First-principles data

| crystal | space group | system | theory | result |
|---|---|---|---|---|
| La2Mn2O3Se2 | I4/mmm, tetragonal | ε_[100] = -1%, uniaxial | PBEsol | magnetization M 0.0 μB/atom |
| ZrTi4N5 | Immm, orthorhombic | +2% isotropic strain within the (001) plane | PET-OMAD-S (machine-learned potential) | volume per atom 10 Å³/atom |
| NbCoSi | P-62m, hexagonal | - | r2SCAN | lattice constant a 6.156 Å; c-axis lattice parameter 3.632 Å; D_calc 7.519 g/cm3; nearest-neighbor distance averaged over all atoms 2.434 Å; distance from silicon to the closest atom in its first coordination shell 2.364 Å; distance from Si to its farthest first-shell neighbor 2.591 Å |
| Mn3Pd9B5 | P-62m, hexagonal | - | PBE | maximum atom-resolved spin moment 3.940 μ_B |